Calculated properties

Within CAM-B3LYP, B7N5P2 [I-4m2] (at 5 GPa) (remark: doubtful: the k-mesh, or the interpolation on it, may be too coarse) is found to have a calculated Eg^dir of 7.380 eV. Within r²SCANh, AuLuSSe [No. 166] (on the lattice of LuAgSSe) is found to have a calculated Eg^dir of 1.949 eV. Mg3SSeTe [No. 8] was studied in HSE06 hybrid DFT, where its calculated Eg^dir equals 2.947 eV and its hole eff. mass (directional harmonic avg.) equals 0.661 m0. Within HSE06 hybrid DFT, Cd3Zn3S2Se4 [P3m1] (+1.6% uniaxial strain along [1-100]) is found to have a calculated Eg^dir of 1.744 eV, an elastic strain energy of 1.158 meV atom⁻¹ and a σ (uniaxial, tension positive) of 0.936 GPa. orthorhombic SiS2 [Ibam] (-0.75% uniaxial strain along [010]) was studied in DD-PBE0, where its calculated Eg^dir equals 4.881 eV. Within TPSS, PtHgF6 [R-3] is found to have a calculated Eg^dir of 2.042 eV. Within DFT (PBEsol), AlBGa2P4 [No. 38] (-4.5% uniaxial strain along [010], other dimensions held) is found to have a calculated Eg^dir of 0.660 eV. Within AM05, Cs2PdCl4 [P4/mmm] is found to have a calculated Eg^dir of 1.798 eV. Cl6KMgRh [No. 149] was studied in evGW0@PBEsol, where its calculated Eg^dir equals 4.485 eV. Within mTASK, AlBrHgSe [No. 8] is found to have a calculated Eg^dir of 3.993 eV. Within DFT (PBEsol), ordered GaP0.2As0.8 [No. 119] (+1.6% biaxial strain in the (001) plane) is found to have a calculated Eg^dir of 0.432 eV. In experiments on GaP0.2As0.8 (alloy, F-43m), the band gap is 1.67 eV (polycrystal, 1e+17 carriers per cm³, 300 K, direct, electroreflectance). Within B1WC, SiSn [P-6m2] (at 2 GPa) is found to have a calculated Eg^dir of 0.916 eV. ordered In0.875Al0.125As [No. 160] was studied in r²SCAN+rVV10, where its calculated Eg^dir equals 0.320 eV. LiAuH2 [R-3m] (+1.5% uniaxial strain along [0001]) was studied in optB88-vdW, where its calculated Eg^dir equals 0.851 eV. GaSb [P42/mnm] was studied in HSE06 hybrid DFT, where its calculated Eg^dir equals 0.738 eV. Experiment gives GaSb (F-43m) a band gap of 0.68 eV (300 K). Hg3SeTe2 [No. 119] (-0.75% uniaxial strain along [100]) was studied in LDA+SOC (remark: doubtful: the gap is so narrow that the bands may be crossed or inverted), where its calculated Eg^dir equals 0.022 eV.